Simulation summary

MACE-MPA-0 (machine-learned potential) run on tetragonal GaInSc2N4 in I4/mmm, (001) biaxial strain, ε = -1.5% finished: volume = 11.3 Å³ per atom
DFT (r2SCAN) run on cubic LuAgK2Cl6 in Fm-3m, pressurized to 4 GPa finished: theoretical band gap = 4.21 eV